Computed values

| crystal | space group | case | functional | remark | result |
|---|---|---|---|---|---|
| NaCl-type MgO supercell (16 f.u.) with 2 Y substituting for Mg and 1 Mg vacancy | - | lowest arrangement found, stress-free, space group C2, pseudocubic axes a ≤ b ≤ c, single domain at 0 K and fixed strain | PBEsol | not checked against measurements; r2SCAN+rVV10 misses the rise in permittivity seen in real (Be,Mg)O films | differential permittivity along c averaged over fields from −1 to +1 MV/cm 14.5; P_c(E_c = 1 MV/cm) − P_c(0) for a field along c 1.20 μC cm⁻²; stored energy density at 1 MV/cm along the c axis 0.60 J/cm³ |
| Ge(100)-p(2×2) (clean, buckled dimers) | - | surface Ge atom (bonded to 3 Ge, and to As of the adsorbate; 0.7 Å below the adsorbate-free surface's top heavy atom) beside intact adsorbed AsH3, coverage 0.78 per nm² | PBEsol ΔSCF on r2SCAN+rVV10 geometries | its lab check passed, but had no case like this; a 3p hole stands in for the 3d one; at best metastable, as a reacted form is lower | Ge 3d5/2 binding energy (referenced to the vacuum level of the adsorbate-free surface, calibrated to one measured line) 34.15 eV; Ge 3d5/2 core-level shift with respect to the substrate line 0.32 eV |
| β-phase Ga₂O₃ (C2/m) at a doping level of 1.6×10²¹ cm⁻³ (V substituting for 4.17% of the Ga atoms) | - | periodic array of neutral dopants, site beside 6 O, at the undoped r2SCAN lattice, site symmetry m, no spin-orbit coupling | HSE06 on r2SCAN geometries | not checked against measurements | computed mean energy of the majority-spin V d level in the gap relative to the VBM 1.54 eV; computed bottom of the majority-spin V d level in the gap, above the valence band edge 1.39 eV; computed top of the majority-spin-channel V d defect band in the gap, referenced to the VBM 1.68 eV; filling of the majority-spin V d level in the gap 100 %; V weight of the majority-spin V d level in the band gap 81 % |
| Si(GeH₃)₃-H + H₂O₂ + HF in water, oxidation at the Si-H bond (cluster model of SiGe) | - | 3 further explicit waters, etchant at 1 mol/L, its parts already together, one-step oxidation | B3LYP-D4/C-PCM | this method missed its lab check | free-energy increase ΔG at 25 °C between the two states identified by ωB97M-V as setting the barrier 133.2 kJ/mol |
| α-quartz SiO2 | P3221 | Hf on Si's site next to Mg on Si's site, charge -1, spin 1/2, about C1 symmetry, nucleus: Si with 4 O at 1.61 to 1.65 Å, 4.15 Å from the atom with the most spin | PBEsol on HSE06 geometries | HSE06, which gave the structure, may spread the hole too far | integrated spin magnetization in the atom's Voronoi volume 0.000 electrons |
| α-Al2O3 | R-3c | Cl on O's site next to La on Al's site, in its lowest form at each charge | r²SCAN | not checked against measurements | algebraically smallest eigenvalue of P_ij, the elastic dipole tensor, in the +1 charge state with E_F at the valence-band edge (positive if the crystal expands) 36.6 eV; intermediate principal value of the elastic dipole tensor (positive = expansive) for charge state +1, Fermi level at the VBM 49.1 eV; maximum principal elastic dipole, charge +1, E_F − E_VBM = 0 (positive for expansion) 54.4 eV |
| wurtzite GaN | P6₃mc | beryllium–magnesium complex (Be(Ga)–Mg(Ga)), net spin 1 μB at charge -1 and 0 μB at charge -2 | DD-r2SCAN | the pair isn't bound at some charges; from an extrapolated curve; such barriers missed their lab check, and real ones can be far lower | electron capture barrier from Marcus theory (initial charge state -1) 1.28 eV; ΔE_b for hole capture, q = -2 (classical, from potential energy curves along the configuration coordinate) 0.24 eV; Marcus activation energy for hole capture by the defect in charge state -2 0.11 eV |
| 4H-SiC | - | fluorine replacing carbon adjacent to vanadium replacing silicon, 4H polytype, charge -1, spin 3/2, on the hexagonal site of Si and the quasi-cubic site of C, about Cs symmetry, nucleus: Si with 4 C at 1.84 to 1.91 Å, 3.08 Å from the atom with the most spin, mean of 2 alike | HSE06 | - | integrated spin magnetization in the atom's Voronoi volume 0.029 electrons; s contribution to the site's PAW-sphere spin magnetisation 0.004 electrons; net p-electron spin within the atom's projector augmented-wave sphere 0.003 electrons; d-orbital spin population in the atom's PAW sphere 0.004 electrons |